Simulation summary

SrNb₂O₆ [C2/m], oxygen-site chlorine (site 1 of 3), 1/18 substitution / rSCAN / cell spin magnetic moment: 1 μ_B / maximum atom-resolved spin moment: 0.794 μ_B
KBO₂ [R3̄c], neutral vacancy on the boron sublattice, supercell size: 48 atoms / r2SCAN+D4 / cell spin magnetic moment: 1 μ_B / maximum atom-resolved spin moment: 0.394 μ_B
VTe2 [P-3m1], Pt substituting for V, 1 in 9 / HSE03 / cell spin magnetic moment: 11.29 μ_B / maximum atom-resolved spin moment: 1.998 μ_B
HfSiC₂ [P6₃mc], silicon-site antimony (site 2 of 2), 1/12 substitution / TASK / cell spin magnetic moment: 1 μ_B / maximum atom-resolved spin moment: 0.081 μ_B
cotunnite HfO2 [Pnma], Cu substituting for Hf, 25% Cu / r2SCAN meta-GGA / cell spin magnetic moment: 1 μ_B / maximum atom-resolved spin moment: 0.522 μ_B
Mg₅SSe₄ [Immm], sulfur-site phosphorus, 1/7 substitution / DFT (PBEsol) / cell spin magnetic moment: 1 μ_B / maximum atom-resolved spin moment: 0.350 μ_B
1T-SiTe2 [P-3m1], Mn substituting for Si, 1 in 9 / HSE03 (remark: doubtful) / cell spin magnetic moment: 2.573 μ_B
Y₂Cu₂Te [P6̄m2], copper-site manganese (site 2 of 2), 5.56% Mn substitution / DFT (PBEsol) (remark: doubtful) / cell spin magnetic moment: 2.549 μ_B